First-principles data

alpha-quartz silicon(IV) oxide in P3<sub>2</sub>21, no. 154, substitutional Al impurity at the Si site complexed with a substitutional As impurity at the Si site (Al<sub>Si</sub>–As<sub>Si</sub>), C1-symmetric defect with net charge 0 by HSE06 at r²SCAN's lattice -> average Al–O bond length over 3 bonds to the defect Al 1.713 Å